{"formula": "low-cristobalite SiO2(101) (single-silanol coverage: 4.9 nm⁻²)", "case": "band of the Hf-O stretch of OH bonded to Hf (mixed with the motion of the slab's own bonds; the highest in wavenumber of 3 such; one mode per cell) at the reacting site before the step Hf-O-H* + SiH(NMe2)3 → Hf-O-SiH(NMe2)2* + HNMe2 (earlier: HfCl4 binds at O-H and loses Cl as HCl, then H2O replaces the grafted group's Cl with OH, releasing HCl (three times)), 1.6 nm² cell", "xc": "GGA-PBEsol", "remark": "not checked against measurements; less sure, as it couples to atoms that were held; rough, from few k-points", "I_IR per cell (in-plane, x + y) [km/mol]": 100}